Q: What does DFT (PBE) give for S substituting for B in LuNi2B2C (space group I4/mmm) (1 in 10)?
A: The D(E) averaged from about 0.4 eV below to about 0.4 eV above EF is 0.408 states/eV per atom.

Task: estimate the DFT (PBEsol) result for CsCl-type CaTl (space group Pm-3m).
Answer: D(E) averaged from about 0.4 eV below to about 0.4 eV above EF 0.491 states/eV per atom

Task: estimate the LAK result for Fe2SnGe (space group P-6m2, hexagonal).
Answer: D(E) averaged from about 0.4 eV below to about 0.4 eV above EF 0.445 states/eV per atom, spin polarization near the Fermi level -6.13 % and maximum local spin moment 2.577 Bohr magnetons

Task: estimate the DFT (r2SCAN) result for a neutral Nb self-interstitial in BaTaNb2O6 (space group Amm2, orthorhombic) (simulation box of 30 atoms).
Answer: D(E) averaged from about 0.4 eV below to about 0.4 eV above EF 0.307 states/eV per atom